Calculated properties

1. PbSn0.75Ti0.25O3/PbHfO3 interface, (001) orientation, at the in-plane lattice constant of BaHf0.5Ti0.5O3: a dielectric-dependent hybrid with spin–orbit coupling valence band offset (PbSn0.75Ti0.25O3 relative to PbHfO3) -0.305 eV, calculated band gap E_g of PbSn0.75Ti0.25O3 3.42 eV, calculated band gap E_g of PbHfO3 3.58 eV
2. β-Al0.75Ga1.25O3/β-AlIn0.25Ga0.75O3 on β-Ga2O3(010): a dielectric-dependent hybrid with spin–orbit coupling (remark: this method failed a lab check: barrier for holes) valence band offset (β-Al0.75Ga1.25O3 relative to β-AlIn0.25Ga0.75O3) 0.0932 eV
3. SrGeO3/Sr0.5Pb0.5TiO3 on SrTiO3(001): a dielectric-dependent hybrid with spin–orbit coupling valence band offset (SrGeO3 relative to Sr0.5Pb0.5TiO3) -1.06 eV, calculated band gap E_g of SrGeO3 2.21 eV, calculated band gap E_g of Sr0.5Pb0.5TiO3 2.54 eV
4. InP/CdS0.375Se0.625 interface, (110) orientation, at the in-plane lattice constant of InP: HSE06 with spin–orbit coupling valence band offset (InP relative to CdS0.375Se0.625) 0.436 eV, calculated band gap E_g of InP 1.38 eV, calculated band gap E_g of CdS0.375Se0.625 1.56 eV
5. β-Al1.25In0.25Ga0.5O3/β-Al1.5In0.25Ga0.25O3 interface, (−201) orientation, at the in-plane lattice constant of β-Al1.5Ga0.5O3: a dielectric-dependent hybrid with spin–orbit coupling (remark: this method failed a lab check: barrier for holes) valence band offset (β-Al1.25In0.25Ga0.5O3 relative to β-Al1.5In0.25Ga0.25O3) 0.0716 eV
6. BaZr0.75Ti0.25O3/KTa0.75Nb0.25O3 interface, (001) orientation, at the in-plane lattice constant of PbSnO3: a dielectric-dependent hybrid with spin–orbit coupling valence band offset (BaZr0.75Ti0.25O3 relative to KTa0.75Nb0.25O3) -0.421 eV, calculated band gap E_g of BaZr0.75Ti0.25O3 4.38 eV, calculated band gap E_g of KTa0.75Nb0.25O3 3.28 eV
7. β-In0.25Ga1.75O3/β-Al0.25In0.5Ga1.25O3 interface, (010) orientation, at the in-plane lattice constant of β-Al0.5In0.5GaO3: a dielectric-dependent hybrid with spin–orbit coupling (remark: this method failed a lab check: barrier for holes) valence band offset (β-In0.25Ga1.75O3 relative to β-Al0.25In0.5Ga1.25O3) -0.130 eV
8. Al0.1875Ga0.8125N/In0.25Al0.125Ga0.625N interface, (10−10) orientation, at the in-plane lattice constant of Al0.1875Ga0.8125N: HSE06 with spin–orbit coupling (remark: this method failed a lab check: barrier for holes) valence band offset (Al0.1875Ga0.8125N relative to In0.25Al0.125Ga0.625N) -0.350 eV
9. Al0.5625Ga0.4375N/In0.125Al0.875N interface, (0001) orientation, at the in-plane lattice constant of AlN: HSE06 with spin–orbit coupling (remark: this method failed a lab check: barrier for holes) valence band offset (Al0.5625Ga0.4375N relative to In0.125Al0.875N) 0.0333 eV
10. KNbO3/La0.5Y0.5ScO3 interface, (001) orientation, at the in-plane lattice constant of Ba0.5Sr0.5TiO3: a dielectric-dependent hybrid with spin–orbit coupling valence band offset (KNbO3 relative to La0.5Y0.5ScO3) 0.0726 eV, calculated band gap E_g of KNbO3 2.94 eV, calculated band gap E_g of La0.5Y0.5ScO3 6.35 eV
11. InAs/Zn0.5Cd0.5S0.125Se0.4375Te0.4375 interface, (110) orientation, at the in-plane lattice constant of InAs: HSE06 with spin–orbit coupling valence band offset (InAs relative to Zn0.5Cd0.5S0.125Se0.4375Te0.4375) 0.417 eV, calculated band gap E_g of InAs 0.300 eV, calculated band gap E_g of Zn0.5Cd0.5S0.125Se0.4375Te0.4375 1.36 eV
12. Si0.09375Ge0.90625/Hg0.3125Zn0.6875S0.0625Se0.9375 interface, (110) orientation, at the in-plane lattice constant of Ge: HSE06 with spin–orbit coupling valence band offset (Si0.09375Ge0.90625 relative to Hg0.3125Zn0.6875S0.0625Se0.9375) 0.973 eV, calculated band gap E_g of Si0.09375Ge0.90625 0.749 eV, calculated band gap E_g of Hg0.3125Zn0.6875S0.0625Se0.9375 1.29 eV